[mBEEF] Mg2HgZnSe4 (space group Pmm2): reciprocal of the direction-averaged inverse hole effective mass = 0.817 m₀
[HSE06 hybrid DFT] Ba2MgS2Cl2 (space group I4/mmm): computed band gap = 3.53 eV